Simulation summary

Task: estimate the vdW-DF-cx result for ZrIr2Si (space group Cmcm).
Answer: near-Fermi-level density of states (DOS, window half-width ≈ 0.4 eV) 0.568 states/eV per atom

Q: What does HSE give for monoclinic Au5Cu5Sn2 (space group P2_1, no. 4) (periodic 2/2 multilayer)?
A: The ΔE_f is -0.05 eV atom⁻¹.

Q: What does GGA-PBEsol give for monoclinic ordered YSn0.5Ge0.5 (space group C2/m, no. 12) (periodic 4/4 multilayer)?
A: The volume is 24.3 Å3/atom.

Task: estimate the HSE result for Ru2NiPt8Au (space group Pmm2) (2 + 2 superlattice).
Answer: magnetic moment per atom 0.76 μ_B/atom

Task: estimate the optB88-vdW result for orthorhombic Ir2LiSn2 (space group Pmmn, no. 59) (remark: doubtful: it includes the strain energy of another functional's geometry).
Answer: ΔE_f -0.19 eV atom⁻¹

Task: estimate the DFT-LDA result for ZnGa2Se2S2 (space group Cmm2) (1 + 1 superlattice) (remark: doubtful: it includes the strain energy of another functional's geometry).
Answer: ΔE_f -0.69 eV atom⁻¹

Q: What does r²SCAN give for orthorhombic CoIn4Rh (space group Pmmm, no. 47) (periodic 1/1 multilayer)?
A: The ΔE_f is -0.18 eV atom⁻¹.

Task: estimate the HSE result for hexagonal Ba2Co3Pb4Rh3 (space group P6/mmm, no. 191) (periodic 2/2 multilayer).
Answer: magnetic moment per atom 0.53 μ_B/atom

Task: estimate the HSE result for orthorhombic AlGaTe3 (space group Imm2, no. 44) (periodic 1/1 multilayer).
Answer: calculated VBM–CBM gap 1.70 eV

Q: What does r²SCAN give for Nb2SeS (space group Pmm2) (4 + 4 superlattice)?
A: The volume is 16.7 Å3/atom.

Q: What does r²SCAN give for MnWO4 (space group P2/c) (remark: not the ground state)?
A: The magnetic moment per atom is 0.83 μ_B/atom.

Task: estimate the r2SCAN+rVV10 result for hexagonal N2TaY (space group P6_3/mmc, no. 194).
Answer: near-Fermi-level density of states (DOS, window half-width ≈ 0.4 eV) 0.038 states/eV per atom

Task: estimate the SG4 result for tetragonal CaO4Se (space group I4_1/a, no. 88).
Answer: conduction-band effective mass 0.54 m₀

Task: estimate the GGA-PBEsol result for tetragonal AuCaCoSi2 (space group I-4m2, no. 119).
Answer: volume 16.4 Å3/atom

Q: What does optB88-vdW give for triclinic Ag2AsS4Sn (space group P1, no. 1)?
A: The calculated VBM–CBM gap is 0.00 eV.

Q: What does r²SCAN give for monoclinic Cd2Mg2S4SeTeZn2 (space group Cm, no. 8) (periodic 1/1 multilayer)?
A: The crystal density is 4.171 g cm⁻³, the mean nearest-neighbour (NN) spacing is 2.439 Å, the unit cell dimension a is 21.30 Å, the cell length b is 4.105 Å, the lattice parameter c is 7.140 Å and the lattice parameter β (conventional cell) is 109.5 deg.

Q: What does PET-OMat-S (machine-learned potential) give for La2Y2Mg2AlGa (space group Pma2) (2 + 2 superlattice)?
A: The incompressibility is 42 GPa.

Q: What does GGA-PBEsol give for tetragonal ordered YTa0.5Nb0.5O4 (space group I-4, no. 82) (periodic 1/1 multilayer)?
A: The ΔE_f is -3.32 eV atom⁻¹.

Q: What does PET-MAD-S 1.6 (machine-learned potential) give for Sn2Ge2SPoTe2 (space group Cmm2) (2 + 2 superlattice)?
A: The volume is 29.9 Å3/atom.

Q: What does GGA-PBEsol give for tetragonal ordered RbSr0.5Ca0.5As (space group P-4m2, no. 115)?
A: The incompressibility is 21 GPa.

Q: What does SOGGA give for cubic Co2MnSn (space group Fm-3m, no. 225)?
A: The near-Fermi-level density of states (DOS, window half-width ≈ 0.4 eV) is 0.437 states/eV per atom, the spin polarization P close to the Fermi level is 48.99 % and the largest atomic spin magnetic moment is 3.120 Bohr magnetons.
In the lab, Co2MnSn (Fm-3m) shows an ordered moment of 3.6 μB (L2_1, for Mn).

Q: What does mTASK give for a 2D sheet of SeTe2 (bilayer, 180° twist, Te on top of Te)?
A: The calculated VBM–CBM gap is 0.74 eV.

Task: estimate the PBEsol+DMFT result for rhombohedral Pt3Ru2 (space group R-3m, no. 166).
Answer: maximum PM-phase persistent d-shell moment 0.109 Bohr magnetons, maximum instantaneous local moment of a d shell 1.610 Bohr magnetons and m*/m_band 1.089

Q: What does r²SCAN give for hexagonal NOTi2 (space group P-62m, no. 189) (periodic 1/1 multilayer)?
A: The ΔE_f is -2.27 eV atom⁻¹.

Task: estimate the vdW-DF-cx result for a 2D sheet of HISeZr (two monolayers stacked with a 180° twist, selenium above hydrogen) (remark: doubtful).
Answer: electron affinity 2.67 eV

Task: estimate the r²SCAN result for LaYZn2As2O2 (space group P21/m) (2 + 2 superlattice).
Answer: crystal density 6.172 g cm⁻³, mean nearest-neighbour (NN) spacing 2.400 Å, unit cell dimension a 8.032 Å, cell length b 4.019 Å, lattice parameter c 9.007 Å and lattice parameter β (conventional cell) 90.19 deg

Task: estimate the r²SCAN result for Ba2Au2GaSn (space group Pmc21) (1 + 1 superlattice).
Answer: ΔE_f -0.69 eV atom⁻¹

Q: What does r2SCAN+D3(BJ) give for a sheet of Sb2S2Te (two layers, turned 180°, S over S)?
A: The VBM depth below vacuum is 5.94 eV.

Task: estimate the r²SCAN result for CsLuTe2 (space group R-3m).
Answer: conduction-band effective mass 0.43 m₀

Q: What does r2SCAN+SOC give for Ce2Au2SiGe (space group P3m1) (1 + 1 superlattice) (remark: doubtful: the cells may be in different spin or electronic states, so their differences needn't come from the stated change)?
A: The near-Fermi-level density of states (DOS, window half-width ≈ 0.4 eV) is 0.799 states/eV per atom, the largest atomic spin magnetic moment is 0.934 Bohr magnetons and the magnitude of the largest atomic orbital magnetic moment is 0.207 Bohr magnetons.

Q: What does r²SCAN give for Mg2CrMoN4 (space group P-6m2) (1 + 1 superlattice)?
A: The near-Fermi-level density of states (DOS, window half-width ≈ 0.4 eV) is 0.090 states/eV per atom.

Q: What does GGA-PBEsol give for trigonal MgPbSe3Sn (space group P3m1, no. 156)?
A: The volume is 25.2 Å3/atom.